formula & symmetry & method & remark & result \\
\hline
AuTa & #67 & SCAN+rVV10 & - & electronic DOS in a window of about ±0.2 eV centered on the Fermi energy 0.656 states/eV per atom; ⟨v$_F$⟩ 5.086 10⁵ m/s \\
MgTiZn2 & Fm-3m & HSE06 & - & calculated band gap E$_g$ 0.00 eV \\
NbZrSiC & #186 & PBEsol & - & cell volume per atom 14.6 Å^3/atom \\
SrRh3Zn2 & P6/mmm & r²SCAN+rVV10 & doubtful: it includes the strain energy of another functional's geometry & E$_f$ -0.36 eV per atom \\